We ran r2SCAN on LiBa$_2$CaH$_7$ [#1] and found that its magnetic moment per atom is 0.0 μB/atom.
When Chevrel-phase LuMo$_6$Se$_8$ is calculated with r2SCAN, the magnetic moment per atom is 0.0 μB/atom.